Computed values

Task: estimate the transition-state theory on HSE06-D3(BJ)//r2SCAN+rVV10 result for the reaction GeH4(g) → GeH3* + H* (dissociative adsorption) at the two atoms of one dimer (bare Ge and bare Ge) on clean Si0.75Ge0.25(001)-(2×1) surface, pseudomorphically strained to Si (−1.0% strain) (2.36 nm² cell) (remark: r2SCAN+rVV10 missed its lab check on barriers; one random arrangement of the alloy).
Answer: log₁₀ of the first-order rate constant for reaction from the adsorbed state, in s⁻¹, at 800 °C 9.1 and log₁₀ of the first-order rate constant for reaction from the adsorbed state, in s⁻¹, at 1000 °C 9.6

Task: estimate the r2SCAN+rVV10 result for the etch step (*Ge)(*Si)GeCl2 + HCl(g) → (*Si)GeCl3 + *GeH (HCl breaking the Ge-Ge back bond; once the site has reacted with 1 HCl) on Cl-terminated Si0.5Ge0.5(100)-(2×1) with one Cl per dimer atom (at the Ge that starts bonded to Cl at 2.17, Cl at 2.18, Si at 2.41 and Ge at 2.45 Å, whose 2.45 Å bond breaks, 1.22 nm² cell) (remark: includes the strain of a crowded layer; one random arrangement of the alloy).
Answer: Ge-Cl distance at the transition state (a bond that the reaction forms) 2.48 Å, Ge-H distance at the transition state (a bond that the reaction forms) 1.87 Å, scissile Cl–H bond length in the transition structure 1.47 angstrom, scissile Ge–Ge bond length in the transition-state geometry 3.20 angstrom and TS imaginary frequency (lower bound) 549 cm-1

Q: What does HSE06 hybrid DFT give for Au on Hf's site in monoclinic HfO2 (P21/c) (charge +2, spin 1/2, about C1 symmetry, nucleus: Hf with 7 O at 2.02 to 2.24 Å, 2.15 Å from the atom with the most spin) (remark: the isotropic part lacks core polarization)?
A: The Hf-177 isotropic HFCC is -18.2 MHz and the ¹⁷⁷Hf anisotropic hyperfine parameter b (A∥ = a + 2b) is -0.64 MHz.

Task: estimate the PBE0-D3(BJ)//ωB97X-D3(BJ) result for the gas-phase dissociation SiH2FBr → SiH2Br + F (remark: not checked against measurements).
Answer: ΔE_diss(0 K) 6.25 eV

Task: estimate the HISS result for a vacancy of Al in wurtzite AlN (P63mc) (net spin 3 μB at charge 0 and 2 μB at charge -1) (remark: such values missed their lab check).
Answer: emission linewidth at 0 K for electron capture by the 0 charge state 0.51 eV and PL FWHM (0 K, hole capture, initial charge -1) 0.51 eV

Task: estimate the DFT-LDA result for RP Ba2ZrO4 ((001) film at 0% biaxial strain, space group P42/ncm, the ideal Ruddlesden-Popper cell's axes a ≤ b) (remark: the same calculation in PBEsol on the r2SCAN+rVV10 structure missed its lab check; functionals give different space groups).
Answer: aa component of the electronic dielectric tensor 4.52, optical dielectric constant along the b axis 4.52 and ε∞ (E ∥ c) 4.66

Task: estimate the r2SCAN+rVV10//rev-vdW-DF2 result for the reaction Rh(acac)3* + O* → Rh(acac)2* + CH3C(O)2CHC(CH3)O* on Rh(111) precovered with 5.1 O per nm² (1.57 nm² cell, acac: acetylacetonate) (remark: the same calculation in rev-vdW-DF2 missed its lab check on clean surfaces' barriers; the barrier may be too low, as DFT didn't follow the whole path; DFT didn't follow the whole path; the slab's lower magnetic state isn't used).
Answer: ETS − EIS, with the reactants adsorbed separately as the initial state 1.87 eV

Q: What does rev-vdW-DF2 give for Ti2P (P-62m)?
A: The volume is 14.6 Å^3/atom.

Task: estimate the scalar-relativistic LDA result for the isolated neutral Cr–Nb diatomic system (lowest electronic state found, head-on collision, by centre-of-mass energy) (remark: not checked against measurements).
Answer: distance of closest approach r0 at E = 1000 eV 0.584 angstrom and distance of closest approach r0 at E = 3000 eV 0.4041 angstrom

Task: estimate the LAK on r2SCAN geometries result for an O atom (bonded to 2 In and 1 Ga; 2.37 Å from the defect) at interstitial H (charge -1; as a hydroxyl; nearest metals Zn at 2.5 Å, Ga at 2.5 Å, In at 2.7 Å, In at 2.8 Å and Ga at 3.0 Å) in a-In–Ga–Zn–O with cation ratio In:Ga:Zn = 3:2:1 (remark: such values missed their lab check; a learned potential made the glass; metals trap two of the electrons, and in HSE06 such forms are almost never as stable as charge +1).
Answer: ¹⁷O C_Q 4.83 MHz

Q: What does r2SCAN with semicore states give for an O atom (bonded to 2 In and 1 Ga at 1.92 to 2.07 Å) in amorphous In-Ga-Zn oxide (In:Ga:Zn = 4:1:1) (defect-free, quenched sample 4) (remark: such values missed their lab check; a learned potential made the glass)?
A: The ¹⁷O C_Q is 4.44 MHz.

Task: estimate the harmonic transition-state theory on optB88-vdW//rev-vdW-DF2 result for the elementary step SiH3OC(CH3)(CHC(CH3)(O))(ads) → acac(ads) + SiH3(ads) on the Mo(321) surface (acac: acetylacetonate) (remark: the same calculation in rev-vdW-DF2 missed its lab check on barriers; a lower, chelated state may have been missed; it probably has a faster way to split).
Answer: 200 °C forward rate constant, log10(k/s⁻¹) 11.7, 300 °C forward rate constant, log10(k/s⁻¹) 12.0 and 400 °C forward rate constant, log10(k/s⁻¹) 12.2